Simulation summary

| crystal | symmetry | functional | formation enthalpy [eV atom⁻¹] |
|---|---|---|---|
| CuInMo2O8 | R-3 | r2SCAN | -1.8 |